Simulation summary

- Mg$_3$Pd in P6$_3$/mmc: r²SCAN density 3.84 g/cm³, energy above competing phases 26 meV/atom, cohesive energy 2.70 eV/atom, states at Fermi level 0.46 per eV per atom
- Nd$_3$Y$_3$Mg$_{23}$ in R3m: r²SCAN density 2.85 g/cm³, energy above competing phases 20 meV/atom, states at Fermi level 0.62 per eV per atom